DFT results

TiWC2(11-20) (R-3m, rhombohedral), 9.1 Å film
functional: PBE
vacuum work function: 4.19 eV

HfTa2C3(001) (I4/mmm, tetragonal), 13.5 Å film
functional: PBEsol
vacuum work function: 3.70 eV

Ta5Nb (P2/m), (100) surface, 11.4 Å film
functional: PBE
vacuum work function: 4.05 eV

cadmium fluoride, neutral Cd monovacancy (VCd) in a sheet, 36-atom cell
functional: revPBE+D3(BJ)
vacuum work function: 8.72 eV